Mg3PdO2(BO3)2 (C2/m), (11-1) surface, ending in O over 2 O, from the bulk band edges | r2SCAN meta-GGA | IP 6.85 eV
CuCd2(PO4)2 (P-1), (011) surface, ending in Cd over O | r2SCAN meta-GGA | sphere-integrated magnetisation of the outermost copper atoms 0.70 μB
Sc2CrIrO8(0 1 0) slab (Cmmm, No. 65), outermost layer 2 O, subsurface Sc2CrIrO4 | r2SCAN meta-GGA | vertical relaxation of surface oxygen (negative towards the centre of the slab) 0.10 Å
Y2TeSe2 (Immm, No. 71), zirconium replacing yttrium | r2SCAN+rVV10 with HSE06 band edges (remark: further charges may be stable) | PL band width W(300 K) for hole capture by the 0 state 0.30 eV